Simulation summary

- BAs [F-43m], Ge on As's site at the As core of the 30° Shockley partial, Burgers vector 1/6⟨112⟩, line along ⟨110⟩, glide plane (111), core structure: glide set, with its core atoms paired along the line, one defect per 13.5 Å of line: DFT-r2SCAN nearest-neighbor distance of Ge at the dislocation core, charge state -1 2.02 Å, Löwdin charge on Ge at the dislocation core in charge state -1 0.40 e, separation between the most favourable binding site and the centre of the dislocation core in charge state -1 0.9 Å, percentage excess in Voronoi volume, in the pristine core, at its preferred site in charge state -1 12.2 %